Simulation summary

crystal & case & theory & remark & result \\
\hline
otherwise H-covered Si(001) with a (2×1) reconstruction & reaction Si(SiH3)4(g) → Si(SiH3)3* + SiH3* (dissociative adsorption) at neighbouring atoms of two dimers in one row (bare Si and bare Si), 2.36 nm² cell & r²SCAN+rVV10 & not checked against measurements & E_ads before reaction (negative = bound) -0.60 eV; E(product) − E(separated reactants) -2.82 eV \\
α-cristobalite SiO2(101) with 4.9 F per nm² & ligand transfer F* + ZrCl4 → Cl* + ZrFCl3, which hands Cl to a top Si atom (originally bonded to 3 O and 1 F), 1.63 nm² cell & RPBE//r²SCAN+rVV10 & not checked against measurements & E_ads before reaction (negative = bound) 0.30 eV; reaction energy ΔE = E(separated products) − E(separated reactants) 0.28 eV; reaction energy with products still adsorbed, relative to the separated reactants 0.62 eV; product desorption energy -0.34 eV \\
F-terminated Ge(110) (one F per surface Ge atom) & etch step (*Ge)GeF3 + H2O(g) → *GeH + GeF3(OH)(g) (H2O breaking the last Ge-Ge back bond; once the site has reacted with 2 F2), 1.36 nm² cell & rev-vdW-DF2//r²SCAN+rVV10 & not checked against measurements & adsorption energy E_ads before reaction (negative = exothermic) -0.64 eV \\
hydroxylated monoclinic HfO2(-111) with 2.3 terminal and 2.3 bridging OH/nm² & reaction O-H* + ZrCl4 → O-ZrCl3* + HCl (first ligand exchange), 1.31 nm² cell & HSE06-D3(BJ)//r²SCAN+rVV10 & not checked against measurements; other bonds change too & E_ads before reaction (negative = bound) -3.27 eV \\
β-Si3N4(0001) surface with 6.0 NH2/nm² and 6.0 NH/nm² & reaction Ga-N-H* + AlCl3 → Ga-N-AlCl2* + HCl (next cycle's ligand exchange; following N-H* + GaMe3 → N-GaMe2* + CH4 and then N-GaMe2* + NH3 → N-GaMe(NH2)* + CH4 and then N-GaMe(NH2)* + NH3 → N-Ga(NH2)2* + CH4; the grafted Ga is bonded to one N and one NH2 of the surface), 1.50 nm² cell & RPBE//r²SCAN+rVV10 & not checked against measurements & adsorption energy E_ads of the reactant (negative = exothermic) -1.43 eV; net energy change from isolated reactants to isolated products at the most favorable site examined -0.55 eV \\
H-covered (000-1) surface of InN & reaction Ga(CH3)3(g) + H* → Ga(CH3)2* + CH4(g) (exchange with a surface group; the molecule's C atom bonds to the surface group's H atom, and the rest of the molecule stays on the surface) at a surface N atom, H on three top atoms in four, 1.30 nm² cell & ωB97M-V//r²SCAN+rVV10 & not checked against measurements & E_ads before reaction (negative = bound) -1.94 eV; net reaction energy including product desorption, from separated reactants to separated products -0.75 eV; energy change from separated reactants to products still adsorbed on the surface -0.97 eV; desorption energy of the gaseous product 0.22 eV \\
β-ZrF4(100) & ligand transfer F* + CH3OH → OCH3* + HF, which hands OCH3 to a top Zr atom (originally bonded to 6 F), 1.54 nm² cell & HSE06-D3(BJ)//r²SCAN+rVV10 & not checked against measurements & E_ads before reaction (negative = bound) -1.42 eV; reaction energy ΔE = E(separated products) − E(separated reactants) -0.11 eV; reaction energy with products still adsorbed, relative to the separated reactants -0.33 eV; product desorption energy 0.22 eV \\
α-AlF3(01-12) with one added AlF3 unit & ligand transfer F* + B(CH3)3 → CH3* + BF(CH3)2, which hands CH3 to the added Al atom (originally bonded to 5 F), 1.92 nm² cell & RPBE//r²SCAN+rVV10 & not checked against measurements & E_ads before reaction (negative = bound) 0.27 eV; reaction energy with products still adsorbed, relative to the separated reactants 0.39 eV; ΔE_r between separated reactants and separated products, surface in its lowest-lying structure found 0.14 eV \\